First-principles data

An In atom (bonded to 5 O; 2.75 Å from the defect) at interstitial H (charge -1; as a hydroxyl; nearest metals Ga at 2.4 Å, In at 2.7 Å, In at 2.7 Å, In at 2.8 Å and In at 2.8 Å) in amorphous In-Ga-Zn oxide (In:Ga:Zn = 2:1:1) was studied in r2SCAN (remark: such values missed their lab check, which had only other elements; a learned potential made the glass; metals trap two of the electrons, and in HSE06 such forms are almost never as stable as charge +1; the sign means little, as η is near 1), where its quadrupole coupling C_Q of ¹¹⁵In equals 253 MHz and its field-gradient asymmetry η equals 0.94.
An In atom (bonded to 6 O; 2.89 Å from the defect) at interstitial H (charge +1; as a hydroxyl; nearest metals Ga at 2.5 Å, Ga at 2.6 Å, Ga at 2.7 Å, In at 2.8 Å and Zn at 2.8 Å) in amorphous InGaZnO4 (cooled at 270 K/ps) was studied in LAK on r2SCAN geometries (remark: such values missed their lab check, which had only other elements; a learned potential made the glass), where its quadrupole coupling C_Q of ¹¹⁵In equals -270 MHz.
An In atom (bonded to 5 O; to 6 O without the defect; 3.50 Å from the defect) at an O vacancy (charge 0; the missing O was bonded to 2 In and 2 Zn; nearest metals Zn at 1.7 Å, In at 1.8 Å, In at 2.5 Å, Zn at 2.6 Å and Zn at 3.5 Å) in amorphous In-Ga-Zn oxide (In:Ga:Zn = 1:1:2) was studied in r2SCAN (remark: such values missed their lab check, which had only other elements; a learned potential made the glass), where its quadrupole coupling C_Q of ¹¹⁵In equals 195 MHz and its field-gradient asymmetry η equals 0.61.
An In atom (bonded to 6 O; 3.94 Å from the defect) at interstitial H (charge -1; as a hydroxyl; nearest metals Zn at 2.3 Å, Ga at 2.4 Å, Zn at 2.7 Å, In at 2.8 Å and Ga at 2.8 Å) in In-Ga-Zn oxide (amorphous, 3:1:2 metal atomic ratio) was studied in LAK on r2SCAN geometries (remark: such values missed their lab check, which had only other elements; a learned potential made the glass; it may ionize in a larger cell; metals trap two of the electrons, and in HSE06 such forms are almost never as stable as charge +1; includes a lasting rearrangement of the glass), where its quadrupole coupling C_Q of ¹¹⁵In equals -189 MHz.
Within r2SCAN, an In atom (bonded to 5 O; 3.75 Å from the defect) at an O vacancy holding two H (charge +2; as one H on metal and a hydroxyl; the missing O was bonded to 1 In, 1 Ga and 1 Zn; nearest metals Zn at 1.7 Å, Ga at 2.0 Å, In at 2.8 Å, Zn at 3.3 Å and Zn at 3.3 Å) in In-Ga-Zn oxide (amorphous, 5:1:6 metal atomic ratio) (remark: such values missed their lab check, which had only other elements; a learned potential made the glass) is found to have a quadrupole coupling C_Q of ¹¹⁵In of -225 MHz and a field-gradient asymmetry η of 0.81.
Within LAK on r2SCAN geometries, an In atom (bonded to 5 O; 3.59 Å from the defect) at an O vacancy holding two H (charge +2; as one H on metal and a hydroxyl; the missing O was bonded to 3 In and 1 Zn; nearest metals In at 2.1 Å, In at 2.1 Å, In at 2.6 Å, Zn at 2.7 Å and In at 3.6 Å) in In-Ga-Zn oxide (amorphous, 5:1:3 metal atomic ratio) (remark: such values missed their lab check, which had only other elements; a learned potential made the glass; includes a lasting rearrangement of the glass) is found to have a quadrupole coupling C_Q of ¹¹⁵In of -164 MHz.
Within LAK on r2SCAN geometries, an In atom (bonded to 6 O; 2.98 Å from the defect) at interstitial H (charge -1; as a hydroxyl; nearest metals Zn at 2.2 Å, In at 2.4 Å, Zn at 2.5 Å, In at 2.6 Å and Zn at 2.6 Å) in amorphous oxide of In and Zn in the atomic ratio 1:3 (remark: such values missed their lab check, which had only other elements; a learned potential made the glass; it may ionize in a larger cell; metals trap two of the electrons, and in HSE06 such forms are almost never as stable as charge +1; includes a lasting rearrangement of the glass; the sign means little, as η is near 1) is found to have a quadrupole coupling C_Q of ¹¹⁵In of -78 MHz.
Within r2SCAN, an In atom (bonded to 5 O at 2.06 to 2.21 Å) in In-Ga-Zn oxide (amorphous, 4:1:1 metal atomic ratio) (defect-free, quenched sample 4) (remark: such values missed their lab check, which had only other elements; a learned potential made the glass) is found to have a quadrupole coupling C_Q of ¹¹⁵In of 54 MHz and a field-gradient asymmetry η of 0.47.